- LiAlSi2O6 (space group C2/c), (001) surface, 4.9 Å film: HSE06 hybrid DFT mean distance to the nearest neighbour 1.654 Å, distance between the film's outermost nuclei 5.075 Å, shortest distance between two atoms 1.564 Å
- K2Pd2CoS4(110) surface (space group Fmmm), 7.9 Å film: r2SCAN meta-GGA mean distance to the nearest neighbour 2.474 Å, distance between the film's outermost nuclei 6.729 Å, shortest distance between two atoms 2.187 Å
- cotunnite (plumbous chloride) (space group Pnma), (110) facet, 7.2 Å film: DFT (PBEsol) mean distance to the nearest neighbour 2.699 Å, distance between the film's outermost nuclei 7.040 Å, shortest distance between two atoms 2.629 Å
- SnZnTe2 (space group P6_3mc), two-dimensional structure, 2 layers: r2SCAN+D3(BJ) mean distance to the nearest neighbour 2.705 Å, height between the outermost atoms 13.53 Å, mean spacing of the layers 8.493 Å